{"compound": "Sc2MoSi2", "space_group": "P4/mbm", "method": "r²SCAN", "formation energy [eV/atom]": -0.70}